DFT results

BaCaHf₂O₆ in P4/mmm, P = 3 GPa by PBE (remark: doubtful) -> orientationally averaged effective hole mass (harmonic average) 1.264 mₑ
InAl₂BSb₄ in P3m1 by PET-OMAD-S (machine-learned potential) -> VRH shear modulus G 21.90 GPa, isotropic Young's modulus in the Voigt–Reuss–Hill (VRH) scheme 57.84 GPa, second-order elastic constant C11 83.09 GPa, second-order elastic constant C12 36.51 GPa, second-order elastic constant C13 31.82 GPa, second-order elastic constant C33 122.6 GPa
BiNbC₂ in P6₃mc by r2SCAN+D3(BJ) -> effective mass of electrons 0.41 mₑ
Al₄PAs₃ in Pmm2 by PBEsol (remark: doubtful) -> static ε_r 11.3
CdZnO₂ in P3m1 by HSE06 -> calculated E_g 1.45 eV
Al₂SiO₅ in Cmcm by PBEsol (remark: doubtful: it includes the strain energy of another functional's geometry) -> formation energy per atom -2.97 eV per atom; vs expt.: Al2SiO5 (phase not stated): formation enthalpy -619.5 kcal/mol (298 K)
TiNbGe₂ in Cmmm by PBEsol -> cell parameter a 3.601 Å, unit-cell parameter b 4.696 Å, cell length c 7.588 Å, ρ_calc 7.402 g/cc, mean nearest-neighbour (NN) spacing 2.596 Å, shortest center-to-vertex distance in the Ti coordination polyhedron 2.577 Å
TiSiO₄ in F4̄3m, shear strain of +2.4% between the [110] and [001] directions by PET-MAD-S 1.6 (machine-learned potential) -> strain-induced change in total energy 1.195 meV per atom, tangential stress 0.808 GPa